DFT results

hybrid DFT (HSE06) predicts that RbMg4Sb3 (P4/mmm) (+0.5% uniaxial strain along [001]) has a volume of 31.5 Å³ per atom.
DFT (PBEsol) predicts that Ge3 Pb1 (P-4m2) (biaxially strained by +1% in the (110) plane) has a volume of 27.2 Å³ per atom.